## monoclinic HfO2 in #14, N-on-O substitution complexed with a Nb-on-Hf substitution, charge +1, spin 1/2, on the O site with 3 Hf at a mean 2.08 Å, about C1 symmetry, nucleus: O with 3 Hf at 2.04 to 2.13 Å, 2.79 Å from the atom with the most spin
PBEsol on HSE06 geometries results
remark: this charge is never the stable one
isotropic ¹⁷O hyperfine coupling a: -5.03 MHz
axial ¹⁷O hyperfine coupling b (A∥ = a + 2b): -5.82 MHz
net spin on the atom (in its Voronoi cell): 0.037 electrons

## α-Al2O3 in #167, La-on-Al substitution complexed with a Zr-on-Al substitution, charge 0, spin 1/2, about C3 symmetry, nucleus: O with 3 Al at 1.83 to 1.98 Å and 1 Zr at 2.08 Å, 2.08 Å from the atom with the most spin, mean of 3 alike
DD-PBE0 on HSE06 geometries results
isotropic ¹⁷O hyperfine coupling a: 0.27 MHz
axial ¹⁷O hyperfine coupling b (A∥ = a + 2b): -2.74 MHz
quadrupole coupling eQVzz/h of ¹⁷O: 2.70 MHz
net spin on the atom (in its Voronoi cell): 0.033 electrons

## monoclinic ZrO2 in P21/c, Ru on Zr's site, charge -3, spin 1/2, about C1 symmetry, nucleus: O with 3 Zr at 2.07 to 2.16 Å, 2.99 Å from the atom with the most spin
DD-PBE0 on HSE06 geometries results
remark: this charge is never the stable one
isotropic ¹⁷O hyperfine coupling a: -18.1 MHz
axial ¹⁷O hyperfine coupling b (A∥ = a + 2b): -3.34 MHz
quadrupole coupling eQVzz/h of ¹⁷O: -0.45 MHz
net spin on the atom (in its Voronoi cell): 0.028 electrons